DFT results

ωB97M-V//r²SCAN+rVV10 run on amorphous HfO2 with 6.7 OH per nm², reaction O-H* + HfCl4 → O-HfCl3* + HCl at a full inhibitor layer of pivalic acid (bound by tBuCOOH + OH* → C5H9O2* + H2O; 3.3 per nm²), less one molecule per cell,, 1.19 nm² cell (remark: not checked against measurements; one patch of a glass that a learned potential made) finished: E(separated products) − E(separated reactants) = -0.77 eV